Simulation summary

r2SCAN+rVV10 run on Cl/Si(100)-(2×1) (1 ML, one Cl per dimer atom), surface Si atom (bonded to Cl and 2 Si, and to C of the adsorbate; 1.8 Å below the adsorbate-free surface's top heavy atom) beside reacted MeCHO (inserted into a surface Si-Si bond), adsorbed at an areal density of 0.85/nm² (remark: other products may be lower) finished: internuclear distance of the silicon-chlorine bond = 2.05 Å, lower end of the Si–Si bond-length range = 2.33 Å, maximum Si–Si bond length = 2.37 Å, interatomic distance of the Si-C bond (substrate to adsorbate) = 1.89 Å
r2SCAN+rVV10 on rev-vdW-DF2 geometries run on bare Mo(110) surface, ordered monolayer of the phosphonic acid C2H7O3P (R-PO(OH)2 → RPO3H* + ½ H2, R = ethyl), 1-molecule cell, 3.58 molecules/nm² (remark: not checked against measurements) finished: energy change per molecule on reaction of the gas with the uncoated surface (negative if energy is released) = -2.98 eV, work function of the bare surface = 4.76 eV
RPBE + transition-state theory with r2SCAN vibrations run on trigonal Pd2Al3 (space group P-3m1, no. 164), at stoichiometry (remark: the same calculation in r2SCAN missed its lab check on diffusion in compounds; a lower path may exist) finished: Ea of the formula-unit net-transport diffusivity (not tracer) at 300 °C, ∥ c = 3.02 eV, common logarithm of the c-axis net-transport diffusivity (not the tracer value) of whole formula units in cm²/s at 100 °C = -40.2, common logarithm of the c-axis net-transport diffusivity (not the tracer value) of whole formula units in cm²/s at 300 °C = -26.0, common logarithm of the c-axis net-transport diffusivity (not the tracer value) of whole formula units in cm²/s at 400 °C = -22.0
rev-vdW-DF2 run on HCO(ads) → CH(ads) + O(ads) on the Ru(10-15) surface finished: C-O bond length in the transition state (breaking bond) = 1.82 Å, ν‡ (magnitude of the imaginary frequency, fixed slab) = 539 cm⁻¹, net atomic Bader charges summed over the adsorbate in the transition state = -1.05 e, ΔZPE‡ (forward) = -0.02 eV
harmonic transition-state theory on optB88-vdW//rev-vdW-DF2 run on TiCl3(a) → TiCl2(a) + Cl(a) on the Si-terminated (111) face of TiSi2, Strukturbericht C54 (remark: the same calculation in rev-vdW-DF2 missed its lab check on barriers; the saddle has no imaginary mode on a rigid slab; an earlier saddle may be higher; the saddle is mainly another motion than the bond's breaking) finished: lg(k_fwd/s⁻¹) at 200 °C = 8.8, lg(k_fwd/s⁻¹) at 300 °C = 9.3, lg(k_fwd/s⁻¹) at 400 °C = 9.8, log10 kb (s⁻¹ per site, unit coverages) at 300 °C = 10.8
HSE06-D3//r2SCAN+rVV10 run on SiMeCl3 adsorbed on hydroxylated monoclinic HfO2(-111), with 2.3 terminal OH and 2.3 bridging OH per nm², coverage 0.76 per nm², reacted: split into SiCH3Cl2 (on Hf and O) and Cl (on Hf), 1 Si-Cl bond opened (remark: not checked against measurements; other products may be lower) finished: reactive adsorption energy relative to the gas-phase molecule (negative = exothermic) = -2.69 eV
rev-vdW-DF2//r2SCAN+rVV10 run on α-Al2O3(0001), hydroxylated, 15.3 bridging OH groups/nm², reaction OH* + aniline → NHPh* + H2O (surface group's replacement), A = 1.37 nm² per surface cell (remark: not checked against measurements; the product isn't quite the equation's) finished: reaction energy from separated reactants to separated products = 2.43 eV, reaction energy ΔE, separated reactants → adsorbed products (before desorption) = 1.26 eV, E_des of the gaseous product = 1.18 eV
HSE06 on r2SCAN geometries run on amorphous InGaZnO4 of low density (5.53 g/cm³), O atom (bonded to 2 In and 1 Ga; 2.22 Å from the defect) at interstitial H (charge +1; as a hydroxyl; nearest metals In at 2.5 Å, Zn at 2.6 Å, In at 2.6 Å, Zn at 2.7 Å and Ga at 2.9 Å) (remark: such values missed their lab check; a learned potential made the glass; includes a lasting rearrangement of the glass) finished: ¹⁷O NMR quadrupolar coupling parameter C_Q = 5.75 MHz
r2SCAN+rVV10 run on aniline adsorbed on 4H-SiC(0001), with one OH on each top Si atom, molecular adsorption, coverage 1.02 nm⁻² (remark: an idealized termination) finished: net atoms-in-molecules (Bader) charge on the adsorbate = 0.08 e, vacuum level shift upon adsorption = -0.48 eV
rev-vdW-DF2 run on reaction Ir(EtCp)(chd)* → Ir(cyclo[C(CHCH3)CHCHCHCH])(chd)* + H* on Ir(111) precovered with 5.0 O per nm², 1.61 nm² cell, chd: 1,3-cyclohexadiene (remark: this method missed its lab check on clean surfaces' barriers; an adsorbed state may be short-lived) finished: activation energy from the adsorbed reactant = 0.65 eV
rev-vdW-DF2 on r2SCAN+rVV10 geometries run on one Pt atom on free-standing monolayer 1T-PtS2 with two S vacancies, one in each face and as close as they can be (remark: the same calculation in r2SCAN+rVV10 missed its lab check; the empty opening is metastable) finished: E_bind at the most favourable binding site, free-atom reference, positive when bound = 5.55 eV, transition-state energy for penetration relative to the free atom = -3.36 eV, energy of the most strongly bound site measured from the adatom state on the pristine sheet = -2.06 eV, energy change from an adatom on the pristine sheet to the transition state for crossing the sheet = 0.13 eV
PBEsol on r2SCAN+rVV10 geometries run on freestanding anatase (I41/amd) TiO2 (112) slab with 6 cation layers, 29 Å² surface cell, 1 NH3 added to each of the top and bottom faces (remark: not checked against measurements; sensitive to the arrangement of H) finished: vacuum-level difference ΔE_vac between the two sides (absolute value) = 0.01 eV